Crystal, Space group, Case, Theory, Average nearest-neighbor distance [Å], Shortest Ir nearest-neighbour distance [Å], Maximum first-shell bond length around iridium [Å]
IrPtSi2, "P21/m, #11", "(100) plane strained biaxially by +1.5%, remaining dimensions unchanged", DFT (PBEsol), 2.423, 2.405, 3.054